Calculated properties

| compound | case | functional | remark | result |
|---|---|---|---|---|
| O3 adsorbate on the (010) face of fluorinated β-Ga2O3, 2.9 terminal F/nm² and 8.7 bridging F/nm² | non-dissociative adsorption, θ = 0.73 nm⁻² | r2SCAN+rVV10 | the surface is metastable, as it has a lower form | adsorbate charge state from Bader charge analysis (net charge, electron gain negative) 0.07 e; vacuum level shift upon adsorption -0.42 eV |
| CH3C(O)CO adsorbed on Cu(111) | - | rev-vdW-DF2 | - | sum of net atomic Bader charges over the adsorbate -0.71 e; Δφ on adsorption at 0.9 nm² per adsorbate -0.50 eV; highest harmonic vibrational frequency of the adsorbate 3067 1/cm |